TiN(111), with a full layer of O in the places of the next N, and H on one O in three versus methylated amorphous SiO2 (a model of SiOCH), with 2.8 Si-CH3 and 1.4 OH per nm², initial uptake of bis(ethylcyclopentadienyl)ruthenium after the inhibitor butylphosphonic acid (100 Pa; a layer with a one-molecule gap in each cell wherever it stays, which leaves SiOCH with none), precursor pressure at the surface 10 Pa by transition-state theory on r2SCAN+rVV10 (no better than guessing on published processes) (remark: this method missed its lab check on sticking probabilities; first steps on ideal surfaces, not a film's selectivity; one patch of a glass that a learned potential made; the limits are for a further step that takes 1 s or no time; the slab may have a lower form; this approach missed its lab check on selectivity; uptake on SiOCH may be too high; uptake on oxidised TiN is rough) => lower limit of the base-10 logarithm of the rate of uptake on oxidised TiN relative to that on SiOCH at 150 °C 2.2, log10(rox-TiN/r_SiOCH) upper bound (150 °C) 22.8